Simulation summary

HfO2 in P42/nmc, No. 137, gap: HSE06, wavelength: 589, thickness: 500 | an independent-particle absorption spectrum (r2SCAN, shifted to HSE06's gap) | theoretical offset of the absorption edge above Eg 0.09 eV | RI at 589 nm 2.14 | refractive-index anisotropy at 589 nm 0.094 [experiment: HfO2 (phase not stated): refractive index 2.122 (at 589 nm)]
ThNI in P4/nmm, No. 129, gap: G0W0, wavelength: 589, thickness: 500 | an independent-particle absorption spectrum (r2SCAN, shifted to G0W0's gap) | theoretical offset of the absorption edge above Eg 0.84 eV | RI at 589 nm 2.38 | refractive-index anisotropy at 589 nm 0.105
Mg3Si4B6F40 in P-3, No. 147, gap: G0W0, wavelength: 150, thickness: 500 | an independent-particle absorption spectrum (r2SCAN, shifted to G0W0's gap) | theoretical offset of the absorption edge above Eg 0.33 eV | RI at 150 nm 1.30 | refractive-index anisotropy at 150 nm 0.002
Rb4NaGeO3N2H3 in P-1, No. 2, gap: HSE06, wavelength: 589, thickness: 500 | an independent-particle absorption spectrum (r2SCAN, shifted to HSE06's gap) | theoretical offset of the absorption edge above Eg 0.54 eV | RI at 589 nm 1.68 | refractive-index anisotropy at 589 nm 0.041
TiBaCs2Se5 in P21, No. 4, gap: HSE06, wavelength: 589, thickness: 500 | an independent-particle absorption spectrum (r2SCAN, shifted to HSE06's gap) | theoretical offset of the absorption edge above Eg 0.33 eV | RI at 589 nm 2.55 | refractive-index anisotropy at 589 nm 0.207
MoBaO3F2 in P-1, No. 2, gap: HSE06, wavelength: 204, thickness: 500 | an independent-particle absorption spectrum (r2SCAN, shifted to HSE06's gap) | theoretical offset of the absorption edge above Eg 0.10 eV | RI at 204 nm 2.55 | refractive-index anisotropy at 204 nm 1.019
AuCs2I in Fm-3m, No. 225, gap: G0W0, wavelength: 589, thickness: 500 | an independent-particle absorption spectrum (r2SCAN, shifted to G0W0's gap) | theoretical offset of the absorption edge above Eg 0.16 eV | RI at 589 nm 1.94 | refractive-index anisotropy at 589 nm 0.000